crystal & system & method & remark & result \\
\hline
Si(111) surface covered with adsorbed hydrogen & reaction SiCl2(g) + H* → SiHCl2* (insertion in a surface bond) at a surface Si atom, 1.15 nm² cell & transition-state theory on rev-vdW-DF2//r²SCAN+rVV10 & not checked against measurements & log10 of the reaction rate per free site in s⁻¹ from the gas at 1 Torr and 400 °C -0.1; log10 of the reaction rate per free site in s⁻¹ from the gas at 1 Torr and 600 °C 0.3; log10 of the reaction rate per free site in s⁻¹ from the gas at 1 Torr and 800 °C 0.6; log10 of the reaction rate per free site in s⁻¹ from the gas at 1 Torr and 1000 °C 0.8; log10[k(400 °C)/s⁻¹], starting from the adsorbed state 8.2; log10[k(600 °C)/s⁻¹], starting from the adsorbed state 9.0 \\
α-cristobalite SiO2(101) surface with a single-silanol density of 4.9 nm⁻² & reaction O-MoCl4* + HCOOH → O-MoCl3(O2CH)* + HCl (co-reactant's ligand exchange; following O-H* + MoCl5 → O-MoCl4* + HCl; the grafted Mo is bonded to one O of the surface), 1.63 nm² cell & transition-state theory on RPBE//r²SCAN+rVV10 & r2SCAN+rVV10 missed its lab check on barriers; a lower path may exist & log10 of the reaction rate per free site in s⁻¹ from the gas at 1 Torr and 100 °C -9.1; log10 of the reaction rate per free site in s⁻¹ from the gas at 1 Torr and 200 °C -6.9; log10 of the reaction rate per free site in s⁻¹ from the gas at 1 Torr and 300 °C -5.5; log10 of the reaction rate per free site in s⁻¹ from the gas at 1 Torr and 400 °C -4.4 \\